Al5 Cu1 Nb1 Ti1 (space group P4/mmm) by PBEsol => E_form -0.27 eV atom⁻¹
MgLaNS (space group P4/mmm) by PBEsol => E_form -1.31 eV atom⁻¹
LaHfNi (space group P4/nmm) by HSE06 => E_form -0.30 eV atom⁻¹
PbZnTe2 (space group P-4m2) by WC (remark: doubtful: it includes the strain energy of another functional's geometry) => E_form -0.19 eV atom⁻¹
Ga2 Rh1 Zn3 (space group Immm) by MACE-MPA-0 (machine-learned potential) => E_form -0.19 eV atom⁻¹
AgAlCOCl4 (space group P-1) by r2SCAN+D3(BJ) => E_form -1.23 eV atom⁻¹
Bi1 Sb3 Se6 (space group Pm) by rVV10 => E_form -0.29 eV atom⁻¹
Be1 Cs4 Sb2 (space group R-3m) by PBEsol => E_form -0.36 eV atom⁻¹
Ca2 Ni1 Rh3 (space group R-3m) by r²SCAN => E_form -0.40 eV atom⁻¹
Mn2Bi (space group P4/nmm) by SevenNet-l3i5 (machine-learned potential) (remark: not the ground state) => E_form 0.25 eV atom⁻¹
Cl2 Cr1 O2 Sr2 (space group I4/mmm) by r²SCAN (remark: not the ground state) => E_form -2.67 eV atom⁻¹
Cd2Mg2S3Se (space group Amm2) by PET-MAD-S 1.6 (machine-learned potential) => E_form -1.21 eV atom⁻¹
C1 Ge3 Pb3 Sn1 (space group P3m1) by AM05 (remark: doubtful: it includes the strain energy of another functional's geometry) => E_form 0.67 eV atom⁻¹
Cd1 Nb1 Ni1 (space group F-43m) by MACE-MPA-0 (machine-learned potential) => E_form 0.20 eV atom⁻¹
Cu4 Ru1 Ti1 (space group F-43m) by r²SCAN => E_form -0.04 eV atom⁻¹
Pt2 Sb1 Ti2 Tl1 (space group I-42d) by LDA => E_form -0.59 eV atom⁻¹